Within r²SCAN, the (001) surface of Pr2ScSi2 (P4/mbm) is found to have a surface energy of 1.4 J/m^2.